Computed values

When the reaction Si-O-H* + SiCl4 → Si-O-SiCl3* + HCl (next cycle's ligand exchange; following O-H* + SiCl4 → O-SiCl3* + HCl and then O-SiCl3* + H2O → O-SiCl2(OH)* + HCl and then O-SiCl2(OH)* + H2O → O-SiCl(OH)2* + HCl and then O-SiCl(OH)2* + H2O → O-Si(OH)3* + HCl; the grafted Si is bonded to one O of the surface) on low-cristobalite SiO2(101) carrying 4.9 single (Q³) SiOH groups per 100 Å² (simulation cell of area 1.63 nm²) is calculated with HSE06-D3(BJ)//r2SCAN+rVV10 (remark: not checked against measurements), the pre-reaction adsorption energy (negative = energetically favorable) is -0.53 eV, the net energy change from isolated reactants to isolated products is -0.22 eV, the net energy change from isolated reactants to isolated products at the most favorable site examined is -0.64 eV, the E(adsorbed products before desorption) − E(separated reactants) is -0.61 eV and the energy of desorption of the volatile reaction product is 0.40 eV.